DFT results

According to a calculation of effective masses (r²SCAN on HSE06's structure, without spin-orbit coupling), SrSc₂S₄ (Cmcm) has a ⟨m_h*⟩ of 1.04 m_0, a DOS effective mass of electrons m_de of 0.69 m_0, a minimum directional electron effective mass of 0.35 m_0, an electron effective mass in the heaviest direction of 1.34 m_0, an energy separation to the next conduction band at the CBM of 0.35 eV and a hole density-of-states effective mass of 1.28 m_0.